First-principles data

compound; symmetry; case; theory; remark; computed band gap Eg [eV]
Au6Cd; R-3; -; HSE06; -; 0.0
orthorhombic ZnSiN2; Pna21; -; r²SCAN; -; 3.9
ScAgAlSn; Pmmm; -; HSE06; -; 0.0
monoclinic americium bromide AmBr2; P21/c, No. 14; -; HISS; -; 3.0
orthorhombic copper indium aluminum selenide Cu2InAlSe4; Ama2, No. 40; -; WC; -; 0.0
trigonal Co-Ag-Sn compound CoAgSn2; P-3m1, No. 164; on the lattice of CoCuSn2; LDA; -; 0.0
tetragonal Cr-Au-Pd compound CrAuPd6; P4/mmm, No. 123; -; r²SCAN-L; not the ground state; 0.0
hexagonal Bi2O9Si3; P63/m, No. 176; at 6 GPa; DD-RSH-CAM; -; 6.3
tetragonal barium calcium sulfide Ba3CaS4; P4/mmm, No. 123; -; evGW@r²SCAN; -; 3.8
triclinic GeSe2Sn; P-1, No. 2; -; r²SCAN; -; 0.0
Zn5Te2SSe2; P1; P1 order with 50% unlike pairs; GW (G₀W₀@r²SCAN); -; 2.5
orthorhombic cobalt carbide Co2C; Pnnm, No. 58; -2.25% uniaxial strain along [100], other dimensions held; GGA-PBEsol; -; 0.0
rhombohedral B2CZr; R-3m, No. 166; -; HSE06; -; 0.0
BiSe2; C2/m; -3.6% uniaxial strain along [010], other dimensions held; HSE06+D3; -; 1.2
orthorhombic Lu-Zn-Ga compound Lu9ZnGa2; Cmmm, No. 65; -; GGA-PBEsol; -; 0.0
MoCo3Pt2Ni2; P-4m2; at 4 GPa; HSE06; -; 0.0